crystal, case, method, remark, result
interstitial H near the SiO2/Si(111) interface, "0.1 Å deep in the amorphous SiO2 measured from interface #2, number of Si bonds 2 for charge +1 e and 1 for charge -1 e", r2SCAN, one site in one model; the same calculation in HSE06 missed its lab check, (+1/-1) charge transition level above the Si VBM 0.63 eV
V_O near the interfaces of a HfO2/SiO2 bilayer on Si(110), "in amorphous SiO2, 2.5 Å from interface 1 with the upper Si(110) face, site coordinated by 2 Si", HSE06, one site in one model; one charge is only metastable; not converged with the cell's size; this method missed its lab check, "(+2/+1) charge transition level above the Si VBM 1.33 eV; energy from the +2/+1 defect level up to the conduction band minimum of silicon -0.20 eV; (+2/+1) charge transition level above the a-SiO2 VBM 4.95 eV; E_C − E_t (+2/+1, a-SiO2) 2.52 eV; (+2/+1) charge transition level above the a-HfO2 VBM 4.18 eV; E_C − E_t (+2/+1, a-HfO2) 1.38 eV"
an N vacancy near the interface of Si3N4 on Si(001), "0.3 Å into the amorphous Si3N4 from interface 1, at a site bonded to 3 Si", TASK, one site in one model; the carrier is trapped on other atoms nearby; the defect moves or rebonds away from this site; not converged with the cell's size; the same calculation in HSE06 missed its lab check, (0/-1) charge transition level above the Si VBM 0.38 eV